Calculated properties

GaAlHg$_{2}$Ti$_{2}$Hf$_{2}$ (Pmm2) / HSE06 / computed electronic band gap 0.00 eV
molybdenum(VI) oxide (Cmcm), -0.8% isotropic strain within the (100) plane / WC (remark: doubtful: the gap is so narrow that the bands may be crossed or inverted) / computed electronic band gap 0.04 eV [experiment: unstrained MoO3 (Pnma): band gap 2.9 eV (crystalline)]
inverse perovskite InTi$_{3}$N / MN15-L / computed electronic band gap 0.00 eV
Hg2Cd4S3Se3 (P3m1), +1.6% biaxial strain in the (0001) plane, other dimensions held / GW (G0W0 from r2SCAN) / computed electronic band gap 0.74 eV
PdLaAs (P-6m2) / GW (G0W0 from PBEsol) / computed electronic band gap 0.00 eV
SnCdPbTe$_{3}$ (P3m1), +3.6% isotropic strain within the (0001) plane / HSEsol / computed electronic band gap 0.37 eV
Ta5WRu6 (Immm) / rev-vdW-DF2 / computed electronic band gap 0.00 eV
ZrSn$_{3}$S$_{3}$Se$_{5}$ (Cm) / HSE06+D3(BJ) / computed electronic band gap 0.62 eV
Zn$_{2}$Pb$_{2}$SeTe$_{3}$ (P-4m2), at 1.5 GPa / r2SCAN (remark: doubtful: the gap is so narrow that the bands may be crossed or inverted) / computed electronic band gap 0.09 eV
Ta3NbW2C3 (P3m1), P3m1 order with 0% unlike pairs / HSE06 / computed electronic band gap 0.00 eV
InAlAgLiS$_{4}$ (I-4), [001]–[100] shear strain: +1.5% / DD-r2SCANH / computed electronic band gap 3.66 eV
CrRbI$_{3}$ (C2/m), FM spin arrangement / WC / computed electronic band gap 0.00 eV